formula, space group, method, result
cubic SnAgScCa, #216, DFT (r2SCAN), "optical dielectric constant (real part, 633 nm) 1.1; imaginary relative permittivity (2nk) at 633 nm 13"
SrBiO2I, Cmcm, DFT (r2SCAN), m_h* along a 1.2 mₑ; effective mass of holes in the c direction 2.9 mₑ; hole eff. mass (b direction) 6.2 mₑ
tetragonal BiNaGeCl₆, #102, r²SCAN+rVV10, convex hull distance ΔE_hull 39 meV/atom; E_coh 3.04 eV atom⁻¹; D_calc 3.48 g/cc; formation energy with SOC -1.257 eV atom⁻¹
tetragonal SnF₄, #139, r²SCAN+rVV10, effective mass of electrons 0.57 mₑ